Calculated properties

- chlorine-doped 2H-WSe$_2$ (P63/mmc) at a doping level of 6.7×10²⁰ atoms/cm³ (2.08% Se-site substitution), bulk layered compound, periodic impurities in the neutral charge state, lattice vectors from r2SCAN+rVV10 before doping, SOC off: LAK on r2SCAN+rVV10 geometries (remark: not checked against measurements) atom-projected weight of Cl at the conduction band edge E$_C$ 1.5 %, E$_c$(minority spin) − E$_c$(majority spin) 0.016 eV
- MoO$_3$ model cluster MoO$_2$(OH)-OMoO$_2$OH at the first transition state of its molybdenum–oxygen bond cleavage by HF in aqueous medium, 4 further explicit waters, etchant at 1 mol/L, a path on which the metal first binds the new group; at this point: Mo-F forms and H transfer: ωB97M-V/SMD//B3LYP-D4 Mo-O Wiberg bond order (bond to the leaving group) 0.91, intrinsic atomic orbital partial charge on the central molybdenum atom 1.92 e, intrinsic atomic orbital (IAO) charge of the departing oxygen -0.81 e, Mo-F Wiberg bond order (forming bond) 0.08
- (101)-oriented alpha-cristobalite SiO$_2$ with a silanol number of 4.9 OH/nm2 (all single silanols), reaction La-O-H* + InMe3 → La-O-InMe2* + CH4 (next cycle's ligand exchange; following O-H* + LaCp3 → O-La(C5H5)2* + CpH and then O-La(C5H5)2* + H2O → O-La(C5H5)(OH)* + CpH and then O-La(C5H5)(OH)* + H2O → O-La(OH)2* + CpH; the grafted La is bonded to two O and two OH of the surface), lateral cell size 1.63 nm²: transition-state theory on rev-vdW-DF2//r2SCAN+rVV10 (remark: r2SCAN+rVV10 missed its lab check on barriers; a higher saddle may lie on the way; the reference surface relaxed to a lower form; the starting fragment isn't quite the equation's) common logarithm of the rate coefficient in s⁻¹ for reaction from the adsorbed state at T = 400 °C 5.9
- unsupported 8-cation-layer (101) slab cleaved from ferroelectric o-HfO$_2$ (Pca21), polar along c, added OH⁻/H⁺ ion pairs at 1 per 36 Å² cell, anion on the positive face and cation on the negative: r2SCAN+rVV10 (remark: not checked against measurements; the bare film is only metastable; sensitive to the arrangement of H) ionisation potential shift relative to the clean slab (measured from the bulk valence band maximum, averaged over the two faces) -0.52 eV
- W in Pm$\bar{3}$n, He interstitial (He$_{\mathrm{i}}$), minimum-energy configuration, He dissolved from the elemental gas: RPBE on rescaled r2SCAN geometries (remark: not checked against measurements) solution energy without ZPE correction 5.79 eV, solution energy including r2SCAN zero-point energy 5.89 eV
- elementary step SiCl$_4$* → SiCl$_3$* + Cl* on CoSi(100) (Co/Si termination, Si precoverage 13.7 nm⁻²), lateral cell area: 1.17 nm²: rev-vdW-DF2 (remark: this method missed its lab check on clean surfaces' barriers; the saddle is mainly another motion than the bond's breaking) activation barrier relative to the adsorbed reactant 0.55 eV, apparent activation barrier, referenced to the gas-phase reactant 0.11 eV
- α-AlF3(01-12) with one added AlF3 unit, ligand transfer F* + CCl4 → Cl* + CFCl3, which hands Cl to the added Al atom (originally bonded to 5 F), 1.92 nm² cell: r2SCAN+rVV10 (remark: this method missed its lab check on barriers; a higher saddle may lie on the way; includes a rearrangement after desorption; the barrier may be largely the molecule's release from another site; the products lie above the transition state) largest cumulative energy rise from any state to a later one on the reaction and desorption pathway 1.38 eV
- 3C-SiC in F$\bar{4}$3m, Rh at the Si position (Rh$_{\mathrm{Si}}$), 3C, charge state 0, S = 1/2, approx. C_3v symmetry: HSE total spin population on the C atoms 0.43 electrons, total spin population on the Rh atoms 0.35 electrons, total spin population on the Si atoms 0.22 electrons
- the reaction Hf(NH2)Cp2Cl* → Hf(NH2)Cp2* + Cl* on Hf/N-terminated HfN(100): harmonic transition-state theory on rev-vdW-DF2 (remark: this method missed its lab check on barriers; a lower minimum than the products' lies just after the saddle) log10 of the reverse rate constant in s⁻¹ at 300 °C, per site at unit coverages 9.6
- diamond(111), with one H on each top C atom, after replacing 13.7 H per nm² by F, A = 0.88 nm² per surface cell: r2SCAN+rVV10 mean net atomic charge (Bader) of added F with 1 C neighbors -0.64 e, mean F-C bond length for added fluorine bonded to 1 C 1.376 Å
- hydroxylated monoclinic ZrO2(-111), with 4.5 bridging OH per nm², O atom (bonded to C; accepting an H bond from O; one of 5 alike) of intact adsorbed dicobalt hexacarbonyl tert-butylacetylene, coverage 0.75 per nm²: r2SCAN on r2SCAN+rVV10 geometries (remark: at best metastable, as a reacted form is lower; less sure, as electrons probably drifted into a level that the hole pulls down) atoms-in-molecules (AIM) charge on O with the core vacancy present and its charge counted -0.71 e, core-hole-induced increase in the adsorbate's Bader electron count (overestimates CT) 0.10
- rutile GeO2 in P42/mnm, Co on Ge's site, charge -2, spin 3/2, about D2h symmetry, nucleus: Ge with 6 O at 1.81 to 1.93 Å, 2.84 Å from the atom with the most spin, mean of 2 alike: HSE nuclear quadrupole coupling constant C$_Q$ of ⁷³Ge -32.0 MHz, EFG asymmetry parameter η 0.07, ∫(ρ↑ − ρ↓) dV over the atom's Voronoi cell -0.001 electrons, spin-up minus spin-down s occupation in the atom's PAW sphere -0.002 electrons
- amorphous In2O3, In atom (with a share of the trapped electrons; neighbours O at 2.06, 2.15, 2.28 and 2.52 Å; nearest metal In at 2.83 Å; 3.98 Å from the defect) at interstitial H (charge -1; as a hydroxyl; nearest metals In at 2.6 Å, In at 2.7 Å, In at 2.9 Å, In at 3.2 Å and In at 3.2 Å): r2SCAN ΔSCF (remark: not checked against measurements; a learned potential made the glass; metals trap two of the electrons, and in HSE06 such forms are almost never as stable as charge +1; includes a lasting rearrangement of the glass; without the cell's charged background, about 0.2 eV higher per unit of positive charge) core-electron binding energy shift ΔCEBE of In 3d from the In mean in the defect-free film -0.08 eV
- Al$_2$SbAs in P$\bar{4}$m2, S at the Sb position (S$_{\mathrm{Sb}}$), ordered alloy: DD-RSH-CAM (remark: this method missed its lab check) maximum stable charge state, q$_{max}$ 1 e, lowest stable charge state 0.00 e
- CH$_3$CH$_2$CH$_3$* → CH$_3$CH$_2$CH$_2$* + H* on the Al-terminated NiAl(100) surface: harmonic transition-state theory on optB88-vdW//rev-vdW-DF2 (remark: the same calculation in rev-vdW-DF2 missed its lab check on barriers) log10 of the rate constant of the forward reaction in s⁻¹ at 200 °C 2.8, log10 of the rate constant of the forward reaction in s⁻¹ at 300 °C 4.4, log10 of the rate constant of the forward reaction in s⁻¹ at 400 °C 5.4, log10 of the reverse rate constant in s⁻¹ at 300 °C, per site at unit coverages -1.3, log10 γ at 300 °C, γ = reaction probability per gas-surface collision -7.8
- AlN, Ge–Ga defect pair (Ge$_{\mathrm{Al}}$–Ga$_{\mathrm{Al}}$), charge 0, spin 1/2, about Cs symmetry, nucleus: Ge with 4 N at 1.96 to 1.99 Å, part of the defect and with the most spin: r2SCAN on HSE06 geometries (remark: this charge is never the stable one; the isotropic part lacks core polarization) isotropic ⁷³Ge hyperfine constant -544 MHz, uniaxial part (A∥ − A$_{iso}$)/2 of the Ge-73 hyperfine tensor -8.39 MHz